DFT results

C54 TiSi2(001) with 3.8 O atoms per nm², deposited at random and annealed, mean of 2 samples, 157 Å² surface cell, with a the shortest axis and c the longest by PBEsol + Boltzmann transport (remark: the same calculation in r2SCAN missed its lab check on pure metals; the bare face reconstructs in this cell) → 1 − p, with p the Fuchs specularity parameter (0 for specular reflection) 0.747, one surface's contribution to (ρ − ρ$_{0}$)d in a thick film, averaged over all current directions 12.32 μΩ cm nm, Δρ·d per surface, thick-film limit, I ∥ [100] 13.40 μΩ cm nm, Δρ·d per surface, thick-film limit, I ∥ [010] 11.23 μΩ cm nm